DFT results

Crystal, System, Theory, Remark, Result
the reaction CH3OH* → CH3* + OH* on Mo(110) precovered with 1.1 PhMe per nm², 1.75 nm² cell, optB88-vdW//rev-vdW-DF2, not checked against measurements, "reaction energy relative to isolated adsorbed species, without coadsorbate interactions -1.90 eV"
(100) surface of Si0.5Ge0.5 in the 2×1 reconstruction with one Cl at each end of every dimer, "etch step (*Si)GeCl3 + H(g) → *Si• + GeHCl3(g) (H• breaking the last Ge-Si back bond, from the Ge side; once the site has reacted with 2 Cl2), at a site with one Ge that starts bonded to Cl at 2.18, Cl at 2.18, Cl at 2.20, Cl at 2.77 and Si at 2.53 Å, whose 2.53 Å bond breaks, 1.22 nm² cell", r²SCAN+rVV10, not checked against measurements; includes the strain of a crowded layer; may include the relief of strain in an etched pit; one random arrangement of the alloy; other bonds change too, energy of the separated products relative to the separated reactants -3.55 eV
dissociation of adsorbed CH3C(CH2)N into adsorbed CH3CN and CH2 on Si-terminated CoSi2(111) with 2.7 preadsorbed Co atoms per nm², slab area 1.12 × 10⁻¹⁴ cm² per cell, r²SCAN+rVV10//rev-vdW-DF2, not checked against measurements; may include the slab's own magnetism, "reaction energy relative to isolated adsorbed species, without coadsorbate interactions 0.71 eV"
Cl transfer from adsorbed SiHCl3 to the Ni/Si-terminated NiSi(010) surface (unit cell with b < a < c) to give SiHCl2* and Cl*, -, optB88-vdW//rev-vdW-DF2, not checked against measurements, "reaction energy relative to isolated adsorbed species, without coadsorbate interactions -0.61 eV"
the reaction Al(CH3)* → Al* + CH3* on Al/Rh-terminated RhAl(110) precovered with 15.8 Al per nm², 1.01 nm² cell, RPBE//rev-vdW-DF2, this method puts whole depositions too far uphill; the surface itself rearranges, "reaction energy relative to isolated adsorbed species, without coadsorbate interactions 0.27 eV"
reaction iPr-dad* → 2 CH3CH(CH3)NCH* on Al-terminated NiAl(100), "iPr-dad: 1,4-diisopropyl-1,4-diazabutadiene", optB88-vdW//rev-vdW-DF2, not checked against measurements, "reaction energy relative to isolated adsorbed species, without coadsorbate interactions -0.98 eV"
elementary step CH3CH2I* → CH3CHI* + H* on PF3-covered Ru(0001) with 2.9 preadsorbed PF3 per nm², slab area 1.02 × 10⁻¹⁴ cm² per cell, r²SCAN+rVV10//rev-vdW-DF2, not checked against measurements; an adsorbed state may be short-lived, "reaction energy relative to isolated adsorbed species, without coadsorbate interactions 1.58 eV"
non-crystalline Hf2Si2O5N2, "reaction Hf-N + H2 → Hf-H + H-N of one molecule with one Hf-N bond, arithmetic mean across 3 typical bonds", r²SCAN on r²SCAN+rVV10 geometries, the same calculation in r2SCAN+rVV10 missed its lab check on reaction energies; a learned potential made the glass; the search is unsure in glasses with a metal; at some sites the attacked bond doesn't fully break; the product is barely a minimum; at some sites the search may have missed a lower form; at some sites it includes a lasting rearrangement of the glass, reaction energy relative to the gas-phase molecule and the pristine glass (negative = exothermic) 1.81 eV
the reaction Al(N(CH3)2)(iPr-amd)* → Al(N(CH3)2)* + iPr-amd* on Al/Cu-terminated θ-CuAl2(101), "iPr-amd: N,N'-diisopropylacetamidinate", r²SCAN+rVV10//rev-vdW-DF2, this method puts whole depositions too far uphill, "reaction energy relative to isolated adsorbed species, without coadsorbate interactions 0.62 eV"
CF3C(O)2CC(CF3)O* dissociation to CF3C(O)CC(CF3)O* + O* at the (100) surface of iridium, -, rev-vdW-DF2, not checked against measurements, "reaction energy relative to isolated adsorbed species, without coadsorbate interactions -0.58 eV"
cyclo[CH(SiCl2)CHCHCHCH](a) → Cp(a) + SiCl2(a) step on a Ti5Si3(0001) slab with mixed Si–Ti termination, -, RPBE//rev-vdW-DF2, not checked against measurements; the program warned about an electronic state, "reaction energy relative to isolated adsorbed species, without coadsorbate interactions -1.30 eV"
the reaction Al(CH3CH(CH2)CH3)2(CH2CHCH2)* → Al(CH3CH(CH2)CH3)(CH2CHCH2)* + CH3CH(CH2)CH3* on Al-terminated Ni2Al3(10-11), -, r²SCAN+rVV10//rev-vdW-DF2, this method puts whole depositions too far uphill, "reaction energy relative to isolated adsorbed species, without coadsorbate interactions -0.57 eV"
non-crystalline Nb2O5, "reaction Nb-O + CH3OH → Nb-OCH3 + H-O of one molecule with one Nb-O bond, minimum over the sampled bonds of this type", PBE0-D3(BJ) on r²SCAN+rVV10 geometries, the same calculation in r2SCAN+rVV10 missed its lab check on reaction energies; a learned potential made the glass; the search is unsure in glasses with a metal; the attacked bond doesn't fully break, reaction energy relative to the gas-phase molecule and the pristine glass (negative = exothermic) -0.56 eV
reaction Si3H8* → SiH3SiH2* + SiH3* on Si-terminated PtSi(011) (axes b < a < c) precovered with 3.8 CH3 per nm², slab area 1.58 × 10⁻¹⁴ cm² per cell, r²SCAN+rVV10//rev-vdW-DF2, not checked against measurements, "reaction energy relative to isolated adsorbed species, without coadsorbate interactions -1.74 eV"
reaction Hf(CH3O)(MeCp)* → Hf(CH3O)* + (MeCp)* on Hf/N-terminated HfN(100), -, RPBE//rev-vdW-DF2, this method puts whole depositions too far uphill, "reaction energy relative to isolated adsorbed species, without coadsorbate interactions 1.62 eV"
amorphous As2Se3, "reaction As-Se + HF → As-F + H-Se of one molecule with one As-Se bond, lowest found in a search over such bonds", PBE0-D3(BJ) on r²SCAN+rVV10 geometries, the same calculation in r2SCAN+rVV10 missed its lab check on reaction energies; a learned potential made the glass, reaction energy relative to the gas-phase molecule and the pristine glass (negative = exothermic) 0.13 eV